Calculated properties

Within r2SCAN+rVV10, a single Ag adatom on Ir(111) is found to have a nearest Ir neighbor distance at the minimum-energy binding site of 2.72 Å, a z_ad − z_top(clean) at the lowest-energy site of 2.21 Å, a net atomic charge from Bader analysis at the most stable site of 0.25 e, an unsigned Hirshfeld spin moment of the adatom in its ground-state adsorption site of 0.00 μB and a ΔE(hcp − fcc) of 0.039 eV.